DFT results

gamma-phosphorus(V) nitride, uniaxial strain ∥ [100]: -2% | AM05 | calculated band gap: 2.7 eV; vs experiment: P3N5 (amorphous): optical gap = 5.1 eV (film, approximate value)
monoclinic GaY₂BP₄ (space group Pm) | PBEsol | lowest optical phonon at the zone centre (negative if imaginary): 41.75 cm⁻¹
monoclinic RbKZnSn (space group P2₁/m), biaxially strained by +3.6% in the (001) plane, cell otherwise fixed | CHGNet 0.3.0+D3(BJ) (machine-learned potential) (remark: doubtful: it relaxed to a cell whose proportions differ from the given one's by over 8%) | energy relative to the unstrained cell: 7.030 meV/atom | mean in-plane stress, positive in tension: 0.823 GPa
trigonal Lu₂Tl₂SSe₃ (space group P3m1) | PET-OMAD-S (machine-learned potential) | elastic constant C44: 21.88 GPa | Poisson's ratio (Hill average): 0.304 | longitudinal speed of sound in a polycrystal: 2.920 km/s | transverse speed of sound in a polycrystal: 1.549 km/s | elastic Debye temperature: 174.1 K
tetragonal AgGaTe₂ (silver gallium ditelluride) (space group I4̄2d) | PBEsol | shear modulus (Hill average): 18.14 GPa | Young's modulus (Hill average): 48.45 GPa | elastic constant C11: 65.74 GPa | elastic constant C12: 41.60 GPa | elastic constant C13: 41.48 GPa | elastic constant C33: 62.23 GPa
SrMgZn2Ge2 (space group P-3m1), -2.4% biaxial strain in the (0001) plane, other dimensions held | HSE06 | calculated band gap: 0.0 eV
orthorhombic CaAl₂Se₃S (space group Ccc2) | PET-OMAD-S (machine-learned potential) | volume: 24 Å³/atom
rhombohedral CaCoF₆ (space group R3̄m) | r²SCAN | density: 3.784 g/cm³ | mean distance to the nearest neighbour: 1.928 Å | lattice constant a: 6.925 Å | lattice constant c: 6.751 Å | mean distance from the Ca site to its 12 nearest neighbours: 2.613 Å
monoclinic Al₂S₂ClBr (space group Cm) | r2SCAN+D3(BJ) | lowest optical phonon at the zone centre (negative if imaginary): 55.45 cm⁻¹
monoclinic Ba₂Sn₃O₈ (space group C2/m), +1.5% (001) biaxial strain | HISS (remark: without LO-TO splitting) | top optical phonon: 660 cm-1
cubic HfZrRe₄ (space group F4̄3m) | TPSS | density of states within about 0.2 eV of the Fermi level: 1.087 states/eV per atom
tetragonal Li₂CdI₄ (space group I4̄2m) | r2SCAN+rVV10 | mean electron mass: 0.40 m_e